Simulation summary

compound; symmetry; theory; formation enthalpy [eV per atom]
BaO8P2Sr2; R-3m; HSE06; -3.00